Calculated properties

crystal & space group & case & functional & result \\
\hline
NiTaSi & F-43m & at 10 GPa & LAK & volume 14.6 Å³/atom \\
Mg2SrP2 & P-3m1 & +2.4% uniaxial strain along [0001] & LDA & E_strained − E_unstrained 3.741 meV/atom; longitudinal stress in uniaxial tension (+) or compression (−) 2.237 GPa \\